{"formula": "Si_C near the 4H-SiC(11̄00)/SiO₂ interface", "case": "4-fold Si-coordinated site in 4H-SiC, 0.7 Å away from interface 1", "xc": "HISS", "remark": "one site in one model; includes a wider rearrangement of the stack; the same calculation in HSE06 missed its lab check", "U_eff = E(q+1) + E(q−1) − 2E(q) at q = +3 [eV]": 0.09, "U_eff = E(q+1) + E(q−1) − 2E(q) at q = +2 [eV]": 1.01}